DFT results

Task: estimate the r²SCAN result for Hf3TaRu2 [P4/mmm, No. 123].
Answer: mean Bader atomic volume of hafnium 14.0 Å3, mean Bader atomic volume of tantalum 23.0 Å3 and mean Bader atomic volume of ruthenium 21.2 Å3